First-principles data

At the SevenNet-0 (machine-learned potential) level, ThAg2K2S4 (#12) (+1.6% [100] uniaxial strain, lateral dimensions fixed) shows a lowest zone-centre optic mode frequency (negative when imaginary) of 47.01 cm⁻¹.
According to HSE06 hybrid DFT, TaRhCoZn (I-4m2) has a volume per atom of 13.6 Å³/atom.
At the DFT (PBEsol) level, TaSc2LiO6 (#146) shows a volume per atom of 11.4 Å³/atom.
At the HSE06 hybrid DFT level, La2Ag2O5 (C2/m) (at 4 GPa) shows a theoretical energy gap of 0.00 eV.
At the PET-OMat-S+D3(BJ) (machine-learned potential) level, chalcopyrite SnZnAs2 (#122) (uniaxially strained by -0.8% along [001]) shows an elastic strain energy of 0.232 meV/atom and a stress along the uniaxial loading direction (positive for tension) of -0.378 GPa.
According to DFT (PBEsol), Be4S3O (#215) has a static dielectric constant ε_0 of 8.5.
At the r2SCAN meta-GGA level, VFe4AlSi2 (R-3m) (-1.5% biaxial strain in the (10-10) plane) shows an elastic strain energy of 8.666 meV/atom and a mean in-plane stress σ_∥ (positive = tensile) of -8.905 GPa.
According to PET-OMAD-S+D3(BJ) (machine-learned potential), wurtzite BeO (#186) (+2% (10-10) biaxial strain, out-of-plane dimension fixed) has an elastic strain energy of 8.855 meV/atom and a mean in-plane stress σ_∥ (positive = tensile) of 9.977 GPa.
At the optB88-vdW level, SnAu2GeTe4 (#42) shows a ΔE_f of 0.08 eV per atom.
At the HSE06 hybrid DFT level, AuNb4C2S (#187) (remark: doubtful: it includes the strain energy of another functional's geometry) shows a ΔE_f of -0.76 eV per atom.
At the rVV10 level, Sn2Ge2SSe3 (#6) shows an effective mass of electrons of 0.30 mₑ.
According to HSEsol, AlMn2B2 MAB phase (+3% biaxial strain parallel to (001)) (remark: doubtful: the run may have ended in a false, metastable or unconverged electronic or spin state) has a magnetic moment of 0.31 μB per atom.
According to HSE06 hybrid DFT, CuRuW2 (#65) (remark: doubtful) has an avg. Fermi velocity v_F of 6.280 10⁵ m/s.
According to r2SCAN meta-GGA, AlInSrTe2Se2 (#30) has a harmonic mean of the directional hole effective masses of 0.799 mₑ, a highest phonon frequency at q = 0 for the cell used in the calculation of 360.9 cm⁻¹ and a formation energy referenced to the P4/nbm phases of SrInAlTe4 and SrInAlSe4 of 19.72 meV/atom.
According to DFT-LDA, ZnTlF3 (#221) has a K_0 of 99 GPa.
At the PET-OMat-S (machine-learned potential) level, Zn2HgCdS4 (#121) shows a lowest zone-centre optic mode frequency (negative when imaginary) of 49.67 cm⁻¹.